Simulation summary

formula, system, method, remark, result
amorphous In-Ga-O with In:Ga = 1:5, "In atom (neighbours O at 2.03, 2.07, 2.08, 2.14 and 2.32 Å; nearest metal Ga at 2.99 Å; 2.76 Å from the defect) at interstitial H (charge +1; as a hydroxyl; nearest metals Ga at 2.5 Å, Ga at 2.6 Å, In at 2.8 Å, Ga at 2.8 Å and In at 2.9 Å)", DFT-r2SCAN, "not checked against measurements; a learned potential made the glass; without the cell's charged background, about 0.2 eV higher per unit of positive charge; with the core hole its sign may differ", initial-state In 1s core-level shift (CLS) from the mean In binding energy in the defect-free film 0.27 eV; initial-state In 1s core-level binding energy shift relative to the same atom in the defect-free structure 0.45 eV
amorphous Ga-Zn-O with Ga:Zn = 5:1, "Ga atom (bonded to 4 O; to 5 O without the defect; 3.85 Å from the defect) at an O vacancy holding two H (charge 0; as two H on metals; the missing O was bonded to 3 Ga; nearest metals Ga at 1.9 Å, Ga at 2.1 Å, Ga at 2.6 Å, Ga at 3.0 Å and Ga at 3.4 Å)", HSE06 on r2SCAN geometries, such values missed their lab check; a learned potential made the glass, C_Q (e²qQ/h) of ⁷¹Ga 29.5 MHz
CH3CO adsorbed on Al/Cu-terminated η2-CuAl(001) (axes b < c < a), -, RPBE//rev-vdW-DF2, the same calculation in rev-vdW-DF2 missed its lab check, "formation energy taking CH4(g), H2O(g) and H2(g) as reference states 2.03 eV"
bare Ag(111) facet, "reaction AlMe3 → AlMe2* + Me* (dissociative adsorption), 1.15 nm² slab cell", r2SCAN+rVV10, -, "Bader net atomic charge on the reacting Al atom, transition state 2.00 e; Bader net atomic charge on the reacting C atom, transition state -0.25 e"